First-principles data

compound	case	theory	remark	IR intensity per cell with the field normal to the surface [km/mol]
α-cristobalite SiO2(101) with a single-silanol density of 4.9 nm⁻²	band of the Si-O stretch of O bonded to Ru and Si (one mode per cell) at the reacting site after the step O-Ru(C5H5)* + H2O + H2O → O-Ru(OH)* + CpH + H2O (earlier: RuCp2 binds at O-H and loses Cp as CpH), slab model with a cell area of 1.6 nm²	rev-vdW-DF2	not checked against measurements; the product may have lower forms	240